Simulation summary

rhombohedral Ag3 Bi2 Na3 (R-3m)
functional: mBEEF
remark: doubtful: the gap is so narrow that the bands may be inverted
mean electron mass: 0.10 electron masses

beta-Al2TiO5 (Cmcm), +2% strain applied along the [001] axis
functional: GGA-PBEsol
mean electron mass: 2.32 electron masses

tetragonal Pb4 S3 Se2 Zn1 (I4mm), same cell size and shape as Pb4CdS3Se2
functional: r²SCAN
mean electron mass: 0.25 electron masses

trigonal O6 Sr1 Te1 Zr1 (P312)
functional: r²SCAN
mean electron mass: 0.58 electron masses